Simulation summary

- otherwise H-covered 4H-SiC(11-20), reaction SiCl2(g) → SiCl2* (addition to dangling bonds; one Si atom bonds to the bare site) at a bare Si atom, adjacent C-H group, surface supercell of 1.07 nm²: r2SCAN+rVV10 (remark: this method missed its lab check on barriers; no saddle was found) energy barrier measured from the start of the path 0.00 eV
- single N-for-O substitution in amorphous-phase InGaZnO4, on a threefold-coordinated O site with In neighbors at 2.05, 2.06 and 2.12 Å in the pristine host: HSE06 (relaxed in HSE06) (remark: a learned potential made the glass; not checked against measurements, and a related check on crystals missed; one site in one model; includes a lasting rearrangement of the glass) donor ionization energy (0/+) 1.17 eV, transition level ε(-/+) measured from the VBM 1.53 eV, transition level ε(0/+) measured from the VBM 1.27 eV
- HCl over chlorinated rutile TiO2(110) bearing Cl at 2.6 nm⁻² in terminal and 2.6 nm⁻² in bridging sites, molecularly adsorbed at 0.87 per nm²: RPA@PBEsol//r2SCAN+rVV10 (remark: not checked against measurements; depends on the slab's thickness) adsorption energy E_ads (negative = exothermic) -0.39 eV
- (10-14) surface of CoCl2 with one extra CoCl2 unit, reaction Co(py)* + pyridine(g) → Co(py)2* (py = pyridine) at the added Co atom (originally bonded to 4 Cl), lateral cell area of 1.49 nm²: RPBE//r2SCAN+rVV10 (remark: not checked against measurements; its electronic state is in doubt) reaction energy of the ligand's uptake -0.23 eV